DFT results

hybrid DFT (HSE06) run on Zn6Ta3VO16 (Cm) finished: average bond length from V to its 4 closest atoms = 1.711 Å, average bond length from Ta to its 4 closest atoms = 1.854 Å
hybrid DFT (HSE06) run on Ca3NbVO8 (Cm) finished: average bond length from V to its 4 closest atoms = 1.707 Å, average bond length from Nb to its 4 closest atoms = 1.831 Å